DFT results

VNiSi in Pnma, #62
functional: HISS
calculated VBM–CBM gap: 0.00 eV

Al4Zr2TiO12 in R-3, #148
functional: DFT (PBEsol)
Al4Ti3O12–Al4Zr3O12 mixing energy (R-3 endmembers as reference): 30.38 meV per atom

Zr4PdPt3In8 in I4/mmm, #139
functional: DFT (PBEsol)
bulk elastic modulus: 124 GPa

WMo2Cr in P4mm, #99, (110) facet, film 6.5 angstroms in thickness
functional: DFT (PBEsol)
surface energy per unit area: 3.28 J m-2

Sr2LaAg6 in P6/mmm, #191
functional: SevenNet-0 (machine-learned potential)
Hill shear modulus: 18.16 GPa
polycrystalline Young's modulus (Hill): 48.44 GPa
elastic constant C11: 92.88 GPa
elastic constant C12: 57.59 GPa
elastic constant C13: 29.65 GPa
elastic constant C33: 52.19 GPa

K4InBr5 in I4/m, #87, (001) facet, film 13.1 angstroms in thickness
functional: HISS
valence band maximum below the vacuum level: 5.74 eV

Ta6W5Mo in Immm, #71
functional: DFT (PBEsol)
volume: 16.5 Å^3/atom

LiSrZnF6 in P312, #149
functional: HSE06 hybrid DFT
density of states within about 0.4 eV of the Fermi energy: 0.558 states/eV per atom

Zr5Ti5Ge6 in Amm2, #38, neutral Zr vacancy (VZr) (next to 5 Ge, 5 Ti and 5 Zr), supercell size: 32 atoms
functional: HSE06 hybrid DFT
density of states within about 0.4 eV of the Fermi energy: 0.426 states/eV per atom

MoFe2Pt3 in P4/mmm, (110) surface, 3.8 Å film
functional: PBEsol+DMFT
max. long-lived d moment (PM state): 2.844 μ_B
largest instantaneous d-electron local moment: 2.984 μ_B

TiSn3S6Se2 in P3m1, #156, In incorporated on the Sn sublattice (InSn) (site 3 of 3), 1 out of 12
functional: HSE06+D3(BJ)
calculated occupied-unoccupied gap: 0.000 eV

nickel gallate in I41/amd, #141, Pb incorporated on the Ga sublattice (PbGa), 1 out of 8
functional: DFT (PBEsol)
density of states within about 0.4 eV of the Fermi energy: 0.439 states/eV per atom
spin polarization ratio near the Fermi energy: -95.80 %
cell spin magnetic moment: 7.04 μ_B
largest single-site spin moment (m_max): 1.417 μ_B

RuNiCu2Al4 in Amm2, #38, neutral Ni-on-Ru antisite defect (NiRu), 32-atom supercell, referenced to the pure elements
functional: r2SCAN+rVV10
E_f: 0.53 eV

InSb2Se in P-1, (010) surface, 20.9 Å film
functional: sX-LDA
calculated lowest direct band-gap energy E_dir: 0.966 eV

RuBiSb in P21/c, #14, (010) facet, film 6.8 angstroms in thickness
functional: AM05
conduction band minimum below the vacuum level: 4.24 eV

Mo2CuAl3 in P63/mmc
functional: r2SCAN meta-GGA
density of states within about 0.4 eV of the Fermi energy: 0.456 states/eV per atom

Hf4Ti2CN5 in P3m1, #156
functional: DFT-LDA
density of states within about 0.4 eV of the Fermi energy: 0.308 states/eV per atom

HfZrIn2N4 in Imma, #74
functional: optB88-vdW
density of states within about 0.4 eV of the Fermi energy: 0.192 states/eV per atom

BaCaZn in P4/mmm
functional: r2SCAN meta-GGA
density of states within about 0.2 eV of the Fermi energy: 0.831 states/eV per atom

Cd4Al6O12S in I-43m, #217, neutral Al-on-Cd antisite defect (AlCd), 46-atom supercell, referenced to the pure elements
functional: DFT (PBEsol)
E_f: -1.58 eV

W2Rh3Zn in P4/mmm, #123, neutral Zn vacancy (VZn), supercell size: 24 atoms
functional: r2SCAN meta-GGA
mean radial shift ⟨Δr⟩ of the defect's first neighbours (negative if inward): -0.017 Å
maximum host-atom displacement: 0.055 Å

HfNb2Mo in F-43m, #216, Ta incorporated on the Hf sublattice (TaHf), 1 out of 8
functional: r2SCAN meta-GGA
substitution energy E_sub: -0.44 eV

Co2Ni3Al2 in C2/m, #12, (110) facet, film 9.8 angstroms in thickness
functional: DFT (PBEsol)
magnetization M: 0.42 μB/atom

MgZn2O3 in I-4m2, #119, neutral H at an interstitial site (H(i)), 30-atom supercell, referenced to the pure elements
functional: DFT (PBEsol)
E_f: 1.22 eV

CrTi3C2N2 in P4mm, #99
functional: HSE06 hybrid DFT
density of states within about 0.4 eV of the Fermi energy: 0.155 states/eV per atom
largest single-site spin moment (m_max): 2.454 μ_B

Rb2AgCl7 in C2/m, #12, (010) facet, film 6.9 angstroms in thickness
functional: HSE06 hybrid DFT
valence band maximum below the vacuum level: 7.76 eV

Mn6InGa3Al2 in Cm, #8
functional: DFT (PBEsol)
density of states within about 0.4 eV of the Fermi energy: 0.558 states/eV per atom
spin polarization ratio near the Fermi energy: -35.37 %
largest single-site spin moment (m_max): 2.501 μ_B
Mn3Ga2Al–Mn3In2Al mixing energy (Cmmm endmembers as reference): 21.18 meV per atom

Au2SbTe in R-3m, #166, (11-20) facet, film 6.1 angstroms in thickness
functional: HSE06 hybrid DFT
density of states within about 0.2 eV of the Fermi energy: 0.373 states/eV per atom

YCo2P2 in P-3m1, #164, C incorporated on the P sublattice (CP), 1 out of 12
functional: DFT (PBEsol)
density of states within about 0.4 eV of the Fermi energy: 0.659 states/eV per atom

Ca3Cu2Ga9 in C2/m, neutral Ga vacancy (6-fold site), 28-atom cell
functional: SOGGA
density of states within about 0.4 eV of the Fermi energy: 0.309 states/eV per atom

CaGa3Al in I4mm, (100) surface, 13.0 Å film
functional: HSE06 hybrid DFT
remark: doubtful: it includes the strain energy of another functional's geometry
surface energy per unit area: 0.70 J m-2

PtPd3Al3Ge in R3, #146, neutral O at an interstitial site (O(i)), supercell size: 32 atoms
functional: HSE06 hybrid DFT
density of states within about 0.4 eV of the Fermi energy: 0.145 states/eV per atom